Computed values

- non-crystalline In-Ga oxide of metal composition In:Ga = 3:1, O atom (bonded to 3 In and 1 Ga at 1.83 to 2.55 Å), quenched, defect-free, sample ID 7: r2SCAN with semicore states (remark: such values missed their lab check; a learned potential made the glass) quadrupole coupling C_Q of ¹⁷O 2.79 MHz
- amorphous mixed oxide of indium, gallium and zinc in the atomic proportions 2:3:1, O atom (bonded to 1 In and 2 Ga at 1.82 to 2.14 Å), quenched, defect-free, sample ID 7: r2SCAN with semicore states (remark: such values missed their lab check; a learned potential made the glass) quadrupole coupling C_Q of ¹⁷O 4.15 MHz
- amorphous mixed oxide of indium, gallium and zinc in the atomic proportions 1:1:2, O atom (bonded to 4 In; 2.95 Å from the defect) at an O vacancy with one H 4.3 Å away (charge -1; as H on metal; the missing O was bonded to 2 In and 2 Zn; the metals nearest to the vacant site are In at 1.7 Å, Zn at 1.9 Å, Zn at 2.0 Å, Zn at 2.6 Å and Zn at 3.3 Å): LAK on r2SCAN geometries (remark: such values missed their lab check; a learned potential made the glass; it may ionize in a larger cell; metals trap two of the electrons, and in HSE06 such forms are almost never as stable as charge +1; includes a lasting rearrangement of the glass; the sign means little, as η is near 1) quadrupole coupling C_Q of ¹⁷O -1.52 MHz
- amorphous mixed oxide of indium, gallium and zinc in the atomic proportions 4:1:1, O atom (bonded to 1 In, 2 Ga and 1 Zn at 1.87 to 2.24 Å), quenched, defect-free, sample ID 5: r2SCAN with semicore states (remark: such values missed their lab check; a learned potential made the glass) quadrupole coupling C_Q of ¹⁷O 2.92 MHz
- amorphous InGaZnO4 (cooled at 3 K/ps), O atom (bonded to 3 In and 1 Ga; 3.08 Å from the defect) at an O vacancy with one H 2.2 Å away (charge -1; as H on metal; the missing O was bonded to 1 In, 1 Ga and 2 Zn; the metals nearest to the vacant site are Ga at 1.7 Å, Zn at 1.8 Å, Zn at 2.3 Å, In at 2.4 Å and Zn at 2.9 Å): r2SCAN (remark: such values missed their lab check; a learned potential made the glass; metals trap two of the electrons, and in HSE06 such forms are almost never as stable as charge +1) quadrupole coupling C_Q of ¹⁷O -1.61 MHz, field-gradient asymmetry η 0.57
- amorphous In-Ga oxide (In:Ga = 1:2), O atom (bonded to 2 In and 1 Ga; 3.14 Å from the defect) at an O vacancy (charge 0; the missing O was bonded to 2 In and 1 Ga; nearest metals Ga at 1.4 Å, In at 2.1 Å, In at 2.5 Å, Ga at 2.9 Å and Ga at 3.3 Å): HSE06 on r2SCAN geometries (remark: such values missed their lab check; a learned potential made the glass) quadrupole coupling C_Q of ¹⁷O 4.42 MHz
- amorphous mixed oxide of indium, gallium and zinc in the atomic proportions 1:3:6, O atom (bonded to 2 In and 2 Zn; 3.69 Å from the defect) at interstitial H (charge -1; as H on metal; nearest metals Zn at 1.6 Å, Zn at 1.7 Å, Zn at 2.9 Å, Zn at 3.1 Å and Zn at 3.2 Å): HSE06 on r2SCAN geometries (remark: such values missed their lab check; a learned potential made the glass; usually not the lowest form at this charge; includes a lasting rearrangement of the glass) quadrupole coupling C_Q of ¹⁷O -1.93 MHz
- amorphous mixed oxide of indium, gallium and zinc in the atomic proportions 2:1:1, O atom (bonded to 2 In and 1 Zn at 1.96 to 2.10 Å), quenched, defect-free, sample ID 8: LAK on r2SCAN geometries (remark: such values missed their lab check; a learned potential made the glass) quadrupole coupling C_Q of ¹⁷O 5.40 MHz
- amorphous mixed oxide of indium, gallium and zinc in the atomic proportions 2:1:2, O atom (bonded to 2 In and 2 Ga; 3.93 Å from the defect) at interstitial H (charge -1; as a hydroxyl; nearest metals Zn at 2.4 Å, Zn at 2.5 Å, In at 2.7 Å, In at 2.9 Å and In at 3.0 Å): HSE06 on r2SCAN geometries (remark: such values missed their lab check; a learned potential made the glass; it may ionize in a larger cell; metals trap two of the electrons, and in HSE06 such forms are almost never as stable as charge +1; includes a lasting rearrangement of the glass) quadrupole coupling C_Q of ¹⁷O -3.78 MHz
- amorphous mixed oxide of indium, gallium and zinc in the atomic proportions 2:1:3, O atom (bonded to 2 In and 2 Zn; 3.59 Å from the defect) at interstitial H (charge -1; as H on metal; nearest metals Zn at 1.9 Å, In at 1.9 Å, Zn at 2.1 Å, Zn at 2.2 Å and In at 3.4 Å): r2SCAN (remark: such values missed their lab check; a learned potential made the glass; usually not the lowest form at this charge; includes a lasting rearrangement of the glass) quadrupole coupling C_Q of ¹⁷O 3.20 MHz, field-gradient asymmetry η 0.34
- non-crystalline In-Ga oxide of metal composition In:Ga = 2:1, O atom (bonded to 2 In and 1 Ga; 2.53 Å from the defect) at interstitial H (charge -1; as H on metal; nearest metals In at 1.8 Å, In at 1.8 Å, Ga at 3.0 Å, Ga at 3.1 Å and In at 3.3 Å): HSE06 on r2SCAN geometries (remark: such values missed their lab check; a learned potential made the glass; usually not the lowest form at this charge) quadrupole coupling C_Q of ¹⁷O 5.30 MHz
- non-crystalline Ga-Zn oxide of metal composition Ga:Zn = 1:2, O atom (bonded to 2 Ga and 1 Zn at 1.82 to 2.02 Å), quenched, defect-free, sample ID 7: r2SCAN with semicore states (remark: such values missed their lab check; a learned potential made the glass) quadrupole coupling C_Q of ¹⁷O 5.39 MHz
- amorphous In-Ga-Zn oxide (In:Ga:Zn = 1:4:1), O atom (bonded to 1 In and 2 Ga; to 2 In and 2 Ga without the defect; 2.57 Å from the defect) at an O vacancy with one H 2.5 Å away (charge +1; as H on metal; the missing O was bonded to 3 Ga; the metals nearest to the vacant site are Ga at 1.8 Å, Ga at 2.2 Å, Ga at 2.3 Å, Zn at 2.8 Å and Ga at 3.1 Å): r2SCAN (remark: such values missed their lab check; a learned potential made the glass) quadrupole coupling C_Q of ¹⁷O 3.98 MHz, field-gradient asymmetry η 0.28
- amorphous Ga-Zn oxide (Ga:Zn = 2:1), O atom (bonded to 1 Ga and 2 Zn; to 1 Ga and 3 Zn without the defect; 2.82 Å from the defect) at an O vacancy (charge 0; the missing O was bonded to 2 Ga and 1 Zn; nearest metals Zn at 1.5 Å, Ga at 1.6 Å, Ga at 1.8 Å, Ga at 3.1 Å and Ga at 3.3 Å): LAK on r2SCAN geometries (remark: such values missed their lab check; a learned potential made the glass) quadrupole coupling C_Q of ¹⁷O 4.00 MHz
- amorphous mixed oxide of indium, gallium and zinc in the atomic proportions 5:1:6, O atom (bonded to 3 In and 1 Ga; 3.87 Å from the defect) at an O vacancy with one H 3.7 Å away (charge -1; as H on metal; the missing O was bonded to 2 In and 2 Zn; the metals nearest to the vacant site are Zn at 1.8 Å, In at 2.0 Å, Zn at 2.3 Å, In at 2.7 Å and In at 3.4 Å): LAK on r2SCAN geometries (remark: such values missed their lab check; a learned potential made the glass; it may ionize in a larger cell; metals trap two of the electrons, and in HSE06 such forms are almost never as stable as charge +1) quadrupole coupling C_Q of ¹⁷O -1.73 MHz
- non-crystalline In-Zn oxide of metal composition In:Zn = 1:3, O atom (bonded to 3 In and 1 Zn; 3.31 Å from the defect) at an O vacancy with one H 2.5 Å away (charge -1; as H on metal; the missing O was bonded to 1 In and 3 Zn; the metals nearest to the vacant site are Zn at 1.5 Å, Zn at 1.7 Å, In at 2.1 Å, Zn at 2.1 Å and Zn at 3.1 Å): HSE06 on r2SCAN geometries (remark: such values missed their lab check; a learned potential made the glass; it may ionize in a larger cell; metals trap two of the electrons, and in HSE06 such forms are almost never as stable as charge +1) quadrupole coupling C_Q of ¹⁷O -1.68 MHz
- amorphous mixed oxide of indium, gallium and zinc in the atomic proportions 3:2:1, O atom (bonded to 1 In and 2 Ga; 3.11 Å from the defect) at interstitial H (charge -1; as H on metal; nearest metals Ga at 1.7 Å, Ga at 1.9 Å, Ga at 2.8 Å, Ga at 2.9 Å and In at 3.3 Å): r2SCAN (remark: such values missed their lab check; a learned potential made the glass; usually not the lowest form at this charge) quadrupole coupling C_Q of ¹⁷O 5.57 MHz, field-gradient asymmetry η 0.59
- Ga2O3 in the amorphous state, O atom (bonded to 3 Ga; 2.88 Å from the defect) (the higher in coupling of 2 such) at an O vacancy holding one H (charge -1; as H on metal; the missing O was bonded to 3 Ga; nearest metals Ga at 1.6 Å, Ga at 1.9 Å, Ga at 2.1 Å, Ga at 3.2 Å and Ga at 3.4 Å): HSE06 on r2SCAN geometries (remark: such values missed their lab check; a learned potential made the glass; metals trap two of the electrons) quadrupole coupling C_Q of ¹⁷O 5.85 MHz
- amorphous mixed oxide of indium, gallium and zinc in the atomic proportions 10:1:1, O atom (bonded to 4 In; 3.55 Å from the defect) at an O vacancy with one H 2.7 Å away (charge -1; as H on metal; the missing O was bonded to 3 In; the metals nearest to the vacant site are Ga at 1.6 Å, In at 2.1 Å, In at 2.1 Å, In at 2.2 Å and In at 3.9 Å): HSE06 on r2SCAN geometries (remark: such values missed their lab check; a learned potential made the glass; it may ionize in a larger cell; metals trap two of the electrons, and in HSE06 such forms are almost never as stable as charge +1) quadrupole coupling C_Q of ¹⁷O 2.73 MHz
- non-crystalline In-Ga oxide of metal composition In:Ga = 1:1, O atom (bonded to 1 In and 2 Ga; 3.58 Å from the defect) at an O vacancy (charge +2; the missing O was bonded to 1 In and 2 Ga; nearest metals Ga at 1.8 Å, In at 1.9 Å, Ga at 2.9 Å, Ga at 3.2 Å and In at 3.7 Å): HSE06 on r2SCAN geometries (remark: such values missed their lab check; a learned potential made the glass) quadrupole coupling C_Q of ¹⁷O 4.43 MHz
- non-crystalline Ga-Zn oxide of metal composition Ga:Zn = 1:1, O atom (bonded to 2 Ga and 1 Zn; 2.96 Å from the defect) at an O vacancy with one H 2.2 Å away (charge -1; as H on metal; the missing O was bonded to 1 Ga and 3 Zn; the metals nearest to the vacant site are Ga at 1.5 Å, Zn at 1.7 Å, Zn at 1.8 Å, Zn at 2.0 Å and Ga at 3.3 Å): HSE06 on r2SCAN geometries (remark: such values missed their lab check; a learned potential made the glass; metals trap two of the electrons; the sign means little, as η is near 1) quadrupole coupling C_Q of ¹⁷O 5.01 MHz
- non-crystalline In-Ga oxide of metal composition In:Ga = 1:5, O atom (bonded to 3 Ga; 3.52 Å from the defect) at an O vacancy (charge 0; the missing O was bonded to 1 In and 2 Ga; nearest metals In at 1.8 Å, Ga at 1.8 Å, Ga at 3.0 Å, Ga at 3.1 Å and Ga at 3.5 Å): LAK on r2SCAN geometries (remark: such values missed their lab check; a learned potential made the glass) quadrupole coupling C_Q of ¹⁷O 5.60 MHz
- amorphous mixed oxide of indium, gallium and zinc in the atomic proportions 1:3:2, O atom (bonded to 2 Ga and 2 Zn; 2.53 Å from the defect) at an O vacancy with one H 2.6 Å away (charge -1; as H on metal; the missing O was bonded to 1 Ga and 3 Zn; the metals nearest to the vacant site are Ga at 1.5 Å, Zn at 1.7 Å, Zn at 1.8 Å, Zn at 3.0 Å and Ga at 3.3 Å): r2SCAN (remark: such values missed their lab check; a learned potential made the glass; metals trap two of the electrons, and in HSE06 such forms are almost never as stable as charge +1; the sign means little, as η is near 1) quadrupole coupling C_Q of ¹⁷O 1.65 MHz, field-gradient asymmetry η 0.91
- non-crystalline Ga-Zn oxide of metal composition Ga:Zn = 1:5, O atom (bonded to 4 Zn; 2.10 Å from the defect) at interstitial H (charge -1; as a hydroxyl; nearest metals Zn at 2.4 Å, Zn at 2.5 Å, Zn at 2.6 Å, Zn at 2.6 Å and Zn at 2.8 Å): HSE06 on r2SCAN geometries (remark: such values missed their lab check; a learned potential made the glass; it may ionize in a larger cell; metals trap two of the electrons, and in HSE06 such forms are almost never as stable as charge +1; includes a lasting rearrangement of the glass) quadrupole coupling C_Q of ¹⁷O -1.21 MHz